{"compound": "gas-phase dissociative ionization e⁻ + BBr3(py) → BBr3 + pyridine⁺ + 2 e⁻", "system": "py: pyridine", "method": "r2SCAN-D4//ωB97X-D3(BJ)", "remark": "not checked against measurements", "thermochemical threshold at 0 K [eV]": 10.01}